Simulation summary

[TASK] H_i near the a-HfO2/1L-WS2 interface, 5.6 Å deep in the amorphous HfO2 measured from interface #2, number of bonds: 1 to O for charge +1 e, 3 to Hf for charge -1 e (remark: one site in one model; one charge is only metastable; its depth differs with its charge; the same calculation in HSE06 missed its lab check): energy separation from the monolayer WS2 VBM up to the (+1/-1) transition level = 2.54 eV